Formula; Space group; Method; Average volume per atom [Å3/atom]
Li2HfP2; P-3m1; LAK; 17